First-principles data

With BEEF-vdW, we obtain for a neutral sulfur vacancy defect (Vac$_{\mathrm{S}}$) (site 2 of 2) in ordered Mg$_{0.5}$Hg$_{0.5}$S (#26) (cell size N$_{atoms}$ = 32) a computed width of the largest electronic gap close to E$_F$ of 1.815 eV and a computed electronic gap between occupied and empty levels of 1.815 eV.
Calculations on Al1 As1 S1 Zn1 (#160) with r2SCANh yield a computed width of the largest electronic gap close to E$_F$ of 2.372 eV and a computed electronic gap between occupied and empty levels of 2.372 eV.
Calculations on MgSnSi2O7 (C2) with PBEsol0 yield a computed width of the largest electronic gap close to E$_F$ of 6.151 eV and a computed electronic gap between occupied and empty levels of 6.151 eV.
With HSE06, we obtain for neutral arsenic on the tin site (As$_{\mathrm{Sn}}$) (8-fold site) in As2 Se6 Sn3 (#147) (cell size N$_{atoms}$ = 33) a computed width of the largest electronic gap close to E$_F$ of 0.245 eV and a computed electronic gap between occupied and empty levels of 0.000 eV.